Calculated properties

Q: What does rev-vdW-DF2 give for *CH3CH → *CH2CH + *H on NiAl(100) (Al-terminated) (remark: not checked against measurements)?
A: The reaction energy relative to isolated adsorbed species, without coadsorbate interactions is -0.12 eV.

Task: estimate the PBEsol ΔSCF on r2SCAN geometries result for Bi replacing Al in rhombohedral perovskite LaAlO₃ (charge 0, atom: Al with 6 O at 1.78 to 1.95 Å, 3.8 Å from the defect) (remark: such values missed their lab check, which had only other elements).
Answer: change in aluminum 2p binding energy from its perfect-crystal value -0.29 eV

Q: What does optB86b-vdW on r2SCAN geometries give for Ca(Mo) in molybdenum mononitride (MoN) in Pnma, #62 (chemical potentials bounded by the elemental phases or spontaneous vacancy formation, competing compounds not considered) (remark: not checked against measurements; the perfect host can distort, which makes this less sure)?
A: The heat of solution of bulk calcium at the Mo-rich limit is -0.24 eV and the heat of solution of bulk calcium at the N-rich limit is -1.31 eV.

Task: estimate the r2SCAN result for an In atom (bonded to 5 O; 3.77 Å from the defect) (the higher in coupling of 2 such) at interstitial H (charge -1; as H on metal; nearest metals Ga at 1.6 Å, In at 2.0 Å, Zn at 3.0 Å, Ga at 3.1 Å and In at 3.5 Å) in In-Ga-Zn oxide (amorphous, 2:3:1 metal atomic ratio) (remark: such values missed their lab check, which had only other elements; a learned potential made the glass; usually not the lowest form at this charge; includes a lasting rearrangement of the glass).
Answer: C_Q(¹¹⁵In) 181 MHz and EFG tensor asymmetry 0.61

Q: What does HSE06-D3(BJ) on r2SCAN+rVV10 geometries give for HfSSe (Se-Hf-S from the top) on SnS2 in the AbC BcA stacking (stacking notation starts at the bottom, capitals mark anions, common in-plane lattice imposed on the layers) (remark: not checked against measurements; sensitive to the layer spacing, which this method didn't relax)?
A: The relative stacking energy (AbC AbC taken as zero) is 19.57 meV per unit cell.

Q: What does ωB97M-V/SMD//B3LYP-D4 give for the first transition structure for hydrolytic scission of the Si-O bond of Si(OSiH3)F2-OSiH3, a molecular model of SiO2, in water (1 further explicit water, in pure water, associative path; at this point: Si-O forms)?
A: The WBI(Si–O_leaving) is 0.74, the IAO-derived charge of the silicon center is 2.02 e, the q_IAO(leaving O) is -1.02 e and the Wiberg index of the developing Si···O bond is 0.21.

Task: estimate the HSE06 result for Ba on Hf's site next to F on O's site in monoclinic HfO2 in P21/c (on the O site with 3 Hf neighbours at a mean 2.08 Å, net spin 1 μB at charge 0 and 0 μB at charge -1) (remark: one charge is never the lowest (negative U); the host also self-traps holes; from an extrapolated curve; such barriers missed their lab check, and real ones can be far lower).
Answer: classical thermal barrier for hole capture from the 1D configuration-coordinate model, starting charge state -1 0.01 eV

Q: What does r2SCAN+rVV10 on rev-vdW-DF2 geometries give for an ordered monolayer of C6H6O (R-OH → RO* + H*, R = phenyl, H* on a surface anion) on bare MgO(100) surface (surface density 4.55 molecules per nm², 2 in each cell) (remark: this kind of calculation missed its lab check; such changes were mostly too negative; protons moved, so the layer isn't quite the equation's product)?
A: The WF shift vs. uncoated substrate (flat-band vacuum-level step) is 0.94 eV.

Q: What does r2SCAN-D4/SMD//B3LYP-D4 give for the aqueous cleavage of the Ti-O bond of Ti(OH)2F-OTi(OH)3 (a cluster model of TiO2) by HCl (3 further explicit waters, etchant at 1 mol/L, its parts already together, an alternative to the lowest path found, a path on which the metal first binds the new group) (remark: this method missed its lab check; the metal has fewer neighbors than in many solids, so may react far more easily than its film; the metal may hold too few waters; ωB97M-V's barriers on metals are below measured ones; forms with a further bridge, which can be much lower, were left out)?
A: The Gibbs free energy barrier at 25 °C (largest rise from the reactants or any preceding minimum) is 53.7 kJ mol⁻¹.

Q: What does r2SCAN on HSE06 geometries give for a nearest-neighbor Cu(Zn)–Li(i) pair in wurtzite zinc monoxide (charge +1, spin 1/2, about C1 symmetry, nucleus: O with 1 Cu at 1.96 Å and 3 Zn at 2.00 to 2.02 Å, 1.96 Å from the atom with the most spin) (remark: in a test radical the isotropic part was over 25% off the all-electron value)?
A: The ¹⁷O A_iso is -38.2 MHz and the uniaxial hyperfine constant b of the oxygen-17 nucleus (A∥ = a + 2b) is -17.4 MHz.

Task: estimate the transition-state theory on HSE06-D3(BJ)//r2SCAN+rVV10 with a CCSD(T) cluster correction result for the reaction OH* + tBuOH → OtBu* + H2O (surface group's replacement) on α-cristobalite SiO2(101) with a single-silanol surface concentration of 4.9 × 10¹⁴ cm⁻² (cell area 1.63 nm²) (remark: not checked against measurements).
Answer: log10 k for the surface reaction of the adsorbed reactant (k in s⁻¹, 100 °C) -8.9, log10 k for the surface reaction of the adsorbed reactant (k in s⁻¹, 200 °C) -4.3, log10 k for the surface reaction of the adsorbed reactant (k in s⁻¹, 300 °C) -1.4 and log10 k for the surface reaction of the adsorbed reactant (k in s⁻¹, 400 °C) 0.7

Q: What does RPBE ΔSCF on r2SCAN+rVV10 geometries give for a surface Mo atom (bonded to 10 Mo, and to O and C of the adsorbate; level with the adsorbate-free surface's top heavy atom; one of 4 alike) beside intact adsorbed dicobalt hexacarbonyl tert-butylacetylene on bare (110)-oriented molybdenum surface (θ = 0.65 nm⁻²) (remark: its lab check passed, but had no case like this; partly dissociated, with a bond stretched by over 18%)?
A: The BE(Mo 3d5/2) relative to the Fermi edge with single-line experimental calibration is 227.82 eV and the Mo 3d5/2 chemical shift referenced to the substrate's own Mo 3d5/2 line is -0.07 eV.

Task: estimate the PBE0-D3(BJ)//ωB97X-D3(BJ) result for the gas-phase protolysis MoO(OH)2Cl2 + H2O → MoO(OH)3Cl + HCl (remark: the same calculation in ωB97M-V missed its lab check on transition metals' reaction enthalpies).
Answer: heat of reaction ΔH at 298 K 22.2 kJ mol⁻¹

Task: estimate the HSE06 on r2SCAN geometries result for an In atom (bonded to 5 O; to 6 O without the defect; 2.68 Å from the defect) at interstitial H (charge -1; as H on metal; nearest metals In at 1.7 Å, Ga at 2.6 Å, In at 2.7 Å, Ga at 2.8 Å and Zn at 2.8 Å) in In-Ga-Zn oxide (amorphous, 1:4:1 metal atomic ratio) (remark: such values missed their lab check, which had only other elements; a learned potential made the glass; usually not the lowest form at this charge).
Answer: C_Q(¹¹⁵In) -122 MHz

Q: What does DD-RSH-CAM give for W(Si) in hafnium(IV) silicate (HfSiO4) in I4_1/amd, #141?
A: The emission bandwidth at 300 K for electron capture by a center of charge +2 is 0.90 eV.

Task: estimate the binary-encounter-Bethe (BEB) theory on Hartree-Fock orbitals with an ωB97M-V threshold result for gaseous SiH(CF3) (name: hydrido(trifluoromethyl)silicon) (remark: this method missed its lab check).
Answer: maximum of the total ionization cross section σ_ion(E) for electron collisions 7.53 Å²

Q: What does r2SCAN with spin–orbit coupling give for Pd2In in Pnma, #62 (remark: not checked against measurements)?
A: The combined area of the spin-up and spin-down Fermi surfaces is 23.5 Å⁻², the vF (Fermi-surface average) is 7.15 ×10⁵ m/s and the N(EF) is 0.409 states/(eV atom).

Task: estimate the rev-vdW-DF2 result for the band of the bend of GeH bonded to three Ge (8 modes per cell) at the reacting site after the step S-H* + HfCl4 → S-HfCl3* + HCl on Ge(100)-(2×1) surface made up of H–Ge–Ge–SH dimers with all SH groups on one side of the row (1.3 nm² surface cell) (remark: not checked against measurements; the product may have lower forms).
Answer: integrated IR absorption intensity per cell, polarised along the surface normal 1.4 km/mol

Q: What does HSE06 give for an interstitial O2 molecule in a-InGaZnO of composition In:Ga:Zn = 3:1:1 (void-adjacent site whose q = 0 configuration is triplet O2 with neither O metal-bound) (remark: a learned potential made the glass; not checked against measurements, and a related check on crystals missed; one site in one model; includes a lasting rearrangement of the glass)?
A: The (0/2-) defect level below the bottom of the conduction band is 0.54 eV and the (-/2-) defect level below the bottom of the conduction band is 0.71 eV.

Q: What does HSE06 on r2SCAN geometries give for an In atom (bonded to 6 O at 2.14 to 2.46 Å) in a-InGaO (In:Ga = 2:1) (quenched sample no. 6, free of defects) (remark: such values missed their lab check, which had only other elements; a learned potential made the glass)?
A: The C_Q(¹¹⁵In) is -191 MHz.

Task: estimate the r2SCAN result for cleavage along a (0001) plane doped with In at Ru sites in elemental ruthenium (Ru) in P6_3/mmc, #194 (In coverage 3.95 atoms nm⁻² or 1 per 4 primitive 1×1 cells, no net cell charge, cleavage through a 2.13 Å interlayer gap) (remark: not checked against measurements; r2SCAN probably overstates the clean faces' magnetism).
Answer: energy per unit cross-sectional area to cleave into two relaxed surfaces 4.24 J/m2

Q: What does r2SCAN+rVV10 on rev-vdW-DF2 geometries give for an ordered monolayer of the sulfonic acid C6H6O3S (R-SO3H → RSO3* + ½ H2, R = phenyl) on bare Ni(111) (3.21 molecules per nm², 1 per cell) (remark: not checked against measurements; uncertain by about 0.2 μB)?
A: The adsorption-induced change in the spin magnetic moment of the ferromagnetic slab is 0.2 μB per molecule.

Task: estimate the DD-PBE0 on HSE06 geometries result for Rh(i) in 4H-carborundum (4H polytype, charge +1, spin 1, about C3v symmetry, nucleus: Si with 4 C at 1.85 to 1.88 Å, 4.0 Å from the atom with the most spin, mean of 3 alike) (remark: the ground state is unsure).
Answer: N↑ − N↓ in the atom's Voronoi cell 0.031 electrons

Task: estimate the r2SCAN+rVV10 result for a neutral Te atom on Si's site in clean Si(001) 2×1 surface terminated by two atomic layers of Ge (2.36 nm² supercell) (remark: this method missed its lab check; its electronic state is in doubt; may include the trapping of the dopant's carrier).
Answer: segregation energy to the 4th atomic layer from the 9th, between the dimer rows (negative = energetically favored) -0.70 eV

Task: estimate the LDA result for Hf0.25Zr0.75O2:Sc (Pca2₁, 12.5% cation-site substitution, 3.12% of O sites vacant for charge balance) (0 GPa, one Zr21Hf7Sc4O62 quasirandom supercell, spatially uniform +P to −P switching, cross-plane oxygen motion through Pbcm) (remark: not checked against measurements).
Answer: activation barrier for ferroelectric switching 173.4 meV per formula unit, energy of the switched state relative to the initial state, with the dopant sites unchanged 15.5 meV per formula unit and spontaneous polarisation along c, taken as half the switched charge 77.2 μC cm⁻²

Q: What does r2SCAN+rVV10 give for the reaction N-AlEt2* + NH3 + NH3 → N-AlEt(NH2)* + C2H6 + NH3 (co-reactant's ligand exchange; following N-H* + AlEt3 → N-AlEt2* + C2H6; the grafted Al is bonded to one N and two NH2 of the surface) on β-Si3N4(0001) surface with 6.0 NH2/nm² and 6.0 NH/nm² (cell area 1.50 nm²)?
A: The highest occupied level of the slab relative to the vacuum level after the reaction and removal of any gaseous product is -4.49 eV, the vacuum-aligned lowest empty level of the slab after reaction and purge of any gaseous product is -0.83 eV and the change in outward dipole moment per cell from the pre-reaction to the post-reaction surface (any gaseous product removed) is 0.17 e Å.

Q: What does r2SCAN+rVV10 give for a surface O atom (bonded to 2 Al, and to Zr of the adsorbate; 0.7 Å below the adsorbate-free surface's top heavy atom) beside reacted Zr(NMe2)4 (turned into C8H25N4Zr (with H from the slab, on O)) on amorphous Al2O3 surface with OH at an areal density of 7.2 nm⁻² (θ = 0.45 nm⁻²) (remark: one small patch, and a learned potential made the glass; the surface is metastable, as it has a lower form; other products may be lower)?
A: The shortest O–Al bond length is 1.80 Å, the longest O–Al bond is 1.85 Å and the O(surface)-Zr(adsorbate) bond distance is 2.16 Å.

Q: What does binary-encounter-Bethe (BEB) theory on Hartree-Fock orbitals with an ωB97M-V threshold give for gaseous GaMe(AsH3) (name: (arsine)(methyl)gallium) (remark: this method missed its lab check)?
A: The maximum of the total ionization cross section σ_ion(E) for electron collisions is 12.0 Å².

Q: What does r2SCAN with half a core hole give for an O atom (of a hydroxyl; neighbours Ga at 1.88 Å (which has 4 O), In at 2.14 Å (6 O); H at 0.973 Å; 0.97 Å from the defect) at interstitial H (charge +1; as a hydroxyl; nearest metals Ga at 2.4 Å, Ga at 2.6 Å, In at 2.7 Å, Ga at 2.9 Å and Ga at 3.6 Å) in a-InGaO (In:Ga = 1:5) (spectrum broadened by 1 eV, photon energies calibrated using the experimental ZnO peak) (remark: not checked against measurements; a learned potential made the glass)?
A: The O K-edge absorption cross section at the 1st of 3 peaks is 1.30 Mb, the σ_abs at O K-edge peak 2 of 3 is 1.20 Mb and the O K-edge absorption cross section at the 3rd of 3 peaks is 0.62 Mb.

Q: What does r2SCAN give for cleavage along a (10-10) plane doped with Ge at Al sites in aluminium nitride (AlN) in P6_3mc, #186 (wurtzite, 1.62 Ge atoms/nm² (1 per 4 primitive surface cells), charge-neutral supercell, cleaved across an interlayer spacing of 1.79 Å, both faces terminated by Al and N) (remark: not checked against measurements)?
A: The change in the work of rigid separation from the pure host value, per germanium atom is -2.83 eV, the ideal cleavage strength (rigid separation) is 39.0 GPa and the relative change in maximum cleavage stress compared with the pristine crystal is -12.5 %.

Task: estimate the PBEsol result for Hf0.75Zr0.25O2:Al (Pca2₁, 6.25% cation-site substitution, 1.56% of O sites vacant for charge balance) (zero external stress, one Hf23Zr7Al2O63 SQS supercell, one domain, index 1 for the long axis and 3 for the polar axis, pointing along P relative to fluorite) (remark: not checked against measurements).
Answer: elastic constant C11 321 GPa, elastic constant C22 376 GPa, elastic constant C33 383 GPa, elastic constant C23 128 GPa, elastic constant C13 97 GPa and elastic constant C12 127 GPa

Task: estimate the HISS result for Sc on Hf's site in HfZrO4 in Pc (net spin 1 μB at charge 0 and 0 μB at charge -1) (remark: the same atoms are lower as another defect; the host also self-traps holes; such values missed their lab check).
Answer: vertical photoionisation energy for hole release from charge state 0 2.72 eV